Compound & Symmetry & System & expt. & Theory & Remark & γ_surf [J m-2] \\
\hline
(010)-oriented NbWGe2Si2 surface & Cm, no. 8 & slab thickness = 8.2 Å & - & rev-vdW-DF2 & doubtful: it includes the strain energy of another functional's geometry & 2.36 \\
(110)-oriented CrSi2 surface & I4/mmm, no. 139 & slab thickness = 10.9 Å & - & DFT-PBE & doubtful & 2.00 \\
(010)-oriented ordered Sn0.5Si0.5O2 surface & Cmmm, no. 65 & slab thickness = 9.7 Å & - & PBE+D3 & - & 1.50 \\
(110)-oriented InPb4Te5 surface & I4/mmm, no. 139 & slab thickness = 6.4 Å & - & DFT (r2SCAN) & doubtful: it includes the strain energy of another functional's geometry & 0.16 \\
HfSnS4 & Imma & (110) surface, 10.4 Å film & - & MS2 & doubtful: it includes the strain energy of another functional's geometry & 0.42 \\
(010)-oriented CoAuInBi surface & Pmn21, no. 31 & slab thickness = 21.3 Å & - & DFT-PBEsol & - & 1.02 \\
AgCuAl & P3m1 & (11-20) surface, 7.0 Å film & - & EAM (force field) & - & 1.28 \\
rutile TiO2 & P42/mnm & (100) surface, 9.3 Å film & TiO2 (rutile, P42/mnm): mean surface energy 2.2 J/m² (surface enthalpy) & SevenNet-0+D3(BJ) (machine-learned potential) & - & 1.00 \\
(10-10)-oriented TiTaN2 surface & P-3m1, no. 164 & slab thickness = 5.1 Å & - & DFT-PBEsol & doubtful: it includes the strain energy of another functional's geometry & 2.08 \\
(110)-oriented YScInN3 surface & I4mm, no. 107 & slab thickness = 9.4 Å & - & DFT-PBEsol & - & 0.97 \\
(11-20)-oriented HfSiC2 surface & R3m, no. 160 & slab thickness = 9.9 Å & - & DFT-PBE & - & 1.30 \\
(110)-oriented rutile-type SiO2 surface & - & slab thickness = 8.9 Å & SiO2 (phase not stated): mean surface energy 0.287 J/m² & PET-OMat-S+D3(BJ) (machine-learned potential) & - & 1.68 \\
(100)-oriented Zn3SSe2 surface & Cmc21, no. 36 & slab thickness = 17.6 Å & - & rSCAN & doubtful: it includes the strain energy of another functional's geometry & 0.39 \\
beta-brass (CuZn) & Pm-3m, no. 221 & (110) surface plane, slab thickness = 6.3 Å & - & PBEsol+D3(BJ) & doubtful: it includes the strain energy of another functional's geometry & 2.26 \\
Nb & Im-3m & (110) surface, 9.3 Å film & Nb (Im-3m): mean surface energy 2.1 J/m² (high temperature, near melting point) & DFT-PBE & - & 2.05 \\
(001)-oriented rock-salt NaH surface & - & slab thickness = 16.8 Å & - & rSCAN & doubtful: it includes the strain energy of another functional's geometry & 0.24 \\
(100)-oriented ordered Zr0.5Ti0.5O2 surface & C2/m, no. 12 & slab thickness = 12.1 Å & - & MS2 & doubtful: it includes the strain energy of another functional's geometry & 0.88 \\
(010)-oriented VCoSi surface & Pnma, no. 62 & slab thickness = 3.6 Å & - & DFT-PBE & - & 2.47 \\
(010)-oriented Ag2PdO2 surface & Immm, no. 71 & slab thickness = 4.6 Å & - & DFT (r2SCAN) & - & 0.94 \\
B4N3P & P3m1 & (11-20) surface, 4.0 Å film & - & DFT (LDA) & doubtful: it includes the strain energy of another functional's geometry & 1.43 \\
(010)-oriented ordered In0.25Ga0.75N surface & Cm, no. 8 & slab thickness = 4.9 Å & - & optB86b-vdW & doubtful: it includes the strain energy of another functional's geometry & 1.84 \\
(010)-oriented BiNbO4 surface & P2/c, no. 13 & slab thickness = 11.5 Å & - & MACE-MPA-0+D3(BJ) (machine-learned potential) & - & 0.69 \\
(010)-oriented M'-YTaO4 surface & - & slab thickness = 10.8 Å & - & BLYP & doubtful: it includes the strain energy of another functional's geometry & 0.46 \\
(11-20)-oriented ilmenite MgSnO3 surface & - & slab thickness = 5.3 Å & - & DFT-PBE & - & 1.21 \\
(11-20)-oriented ordered InP0.5As0.5 surface & P3m1, no. 156 & slab thickness = 8.4 Å & - & revTPSS & doubtful: it includes the strain energy of another functional's geometry & 0.43 \\
(11-20)-oriented Al2NP surface & P3m1, no. 156 & slab thickness = 6.9 Å & - & PBE+D3(BJ) & - & 0.78 \\
(001)-oriented MoFeP surface & Pnma, no. 62 & slab thickness = 13.3 Å & - & DFT-PBEsol & doubtful & 3.13 \\
(110)-oriented B2 CoAl surface & - & slab thickness = 6.0 Å & - & PET-OMat-S (machine-learned potential) & - & 2.10 \\
B2AsSb & R3m & (11-20) surface, 8.9 Å film & - & PET-OMAD-S (machine-learned potential) & - & 1.29 \\
(100)-oriented YSc2In2N5 surface & C2/m, no. 12 & slab thickness = 19.0 Å & - & MACE-MPA-0 (machine-learned potential) & - & 1.46 \\
(110)-oriented 3C-Ag surface & - & slab thickness = 8.5 Å & Ag (Fm-3m): mean surface energy 1.14 J/m² (crystal-vapour) & revPBE & doubtful: it includes the strain energy of another functional's geometry & 0.70 \\
(001)-oriented MgZr2O5 surface & Cmcm, no. 63 & slab thickness = 15.6 Å & - & PW91 & doubtful: it includes the strain energy of another functional's geometry & 1.43 \\